DFT results

DFT-LDA gives CuAu-type Ga0.5In0.5P an energy of formation of -0.29 eV per atom.
DFT (PBEsol) gives orthorhombic ordered AlSe0.5S0.5 (Pmn21) an energy of formation of -0.70 eV per atom.
GW (G₀W₀@PBE) predicts that wurtzite GaAs (P63mc) (under 2 GPa pressure) has a calculated smallest direct gap of 1.079 eV. When GaAs (F-43m) at ambient pressure is measured, the band gap is 1.43 eV (bulk).
PBE+U gives orthorhombic O10 Sb1 Ta3 (Pmm2) a mean electron mass of 0.59 electron masses.